Computed values

| crystal | system | method | remark | result |
|---|---|---|---|---|
| amorphous HfO2 surface bearing 6.7 OH groups per nm² | bis(tert-butylimido)bis(dimethylamido)molybdenum adsorbed, 2.39 nm² cell, gas at 10 Pa | transition-state theory on HSE06-D3(BJ)//r2SCAN+rVV10 | not checked against measurements; one patch of a glass that a learned potential made | log10 of the equilibrium fractional coverage by the intact molecule, ignoring reactions (250 °C) -3.2 |
| methylated amorphous SiO2 (a model of SiOCH), with 2.8 Si-CH3 and 1.4 OH per nm² | reaction O-H* + Ir(MeCp)(chd) → O-Ir(MeCp)(chd·H)* (Ir(MeCp)(chd) = (1,3-cyclohexadiene)(methylcyclopentadienyl)iridium), 1.45 nm² cell | HSE06-D3(BJ)//r2SCAN+rVV10 | r2SCAN+rVV10 missed its lab check on barriers; one patch of a glass that a learned potential made; the slab may have a lower form | activation barrier (from the adsorbed state) 1.52 eV; transition-state energy (relative to the separated reactants) 0.61 eV |
| clean TiN(100) surface | reaction [CH3O]* + Mo(CO)6 → [CH3O]Mo(CO)5* + CO at a full inhibitor layer of trimethoxy(propyl)silane (bound by Si(nPr)(OMe)3 → SiC5H13O2* + CH3O*; 1.7 per nm²), 1.78 nm² cell, gas at 10 Pa | transition-state theory on r2SCAN+rVV10 | not checked against measurements; an unconfirmed saddle; with estimated vibrations | Arrhenius activation energy of the reaction from the adsorbed state (250 °C) 1.08 eV; log10 of the prefactor of the reaction from the adsorbed state in s⁻¹ (250 °C) 13.1; log10 of the rate constant of the reaction from the adsorbed state in s⁻¹ (250 °C) 2.7; log10 of the reverse rate constant in s⁻¹ (250 °C) 8.8; log10 of the reaction probability per collision (250 °C) -9.9 |
| bare Ru(0001) | reaction [C2H5S]* + Hf(NMe2)4 → NMe2* + [C2H5S]Hf(NMe2)3 (Hf(NMe2)4 = tetrakis(dimethylamido)hafnium) at a full inhibitor layer of diethyl disulfide (bound by Et2S2 → 2 C2H5S*; 2.5 per nm²), less one molecule per cell,, 1.57 nm² cell | r2SCAN+rVV10 | not checked against measurements; an unconfirmed saddle | transition-state energy (relative to the separated reactants) -0.32 eV; activation barrier (from the adsorbed state) 1.10 eV |